Q: What does Boltzmann equation in the hybrid HSE06 give for monoclinic RbCrV3O8 in Cm, monoclinic (temperature: 300)?
A: The mode-averaged relative phonon linewidth ⟨Γ/ω⟩ (HSE06 + BTE, 300 K) is 3.50 % and the coherence (tunnelling) conductivity normalised to total κ_L at 300 K (HSE06 + BTE) is 6.66 %.

Task: estimate the r2SCAN+rVV10 result for In4Se2S in Pnnm.
Answer: ρ 5.71 g cm⁻³, energy relative to the most stable decomposition products 19 meV atom⁻¹ and cohesive energy (E_coh) 3.28 eV per atom

Q: What does r2SCAN give for rhombohedral Be16BC7 in R-3m, rhombohedral?
A: The atomic volume is 6.9 Å^3/atom.

Q: What does Meep, on r2SCAN give for hexagonal ScIr3B in P6_3/mmc, hexagonal?
A: The wire-grid PER at 365 nm is 29.2 dB and the transmittance of the wire-grid polariser at a wavelength of 365 nm is 66 %.

Task: estimate the r2SCAN result for orthorhombic Ca4Ti3O10 in Pbca, orthorhombic.
Answer: calculated band gap 2.87 eV

Q: What does Boltzmann equation in r2SCAN+rVV10 give for tetragonal BiOI in P4/nmm, tetragonal (temperature: 300)?
A: The average κ_L at 300 K (BTE, r2SCAN) is 2.66 W/(m K), the smallest eigenvalue of the κ_L tensor at 300 K (r2SCAN-BTE) is 0.57 W/(m K), the κ_lat anisotropy (most conductive over least conductive direction) at T = 300 K in r2SCAN with a dispersion correction is 6.5, the mean fractional phonon linewidth ⟨Γ/ω⟩ at T = 300 K from vdW-corrected r²SCAN is 4.1 % and the wave-like tunneling fraction of the lattice thermal conductivity at 300 K from the Boltzmann transport equation with r2SCAN is 4.00 %.

Q: What does HSE06 give for monoclinic Cu3HgZn2GaSiTe8 in P2, monoclinic?
A: The atomic volume is 28.4 Å^3/atom.

Q: What does r2SCAN give for the (110) facet of monoclinic Bi2O2(TeO3) in Cm, monoclinic?
A: The surface energy per unit area is 0.28 J m-2.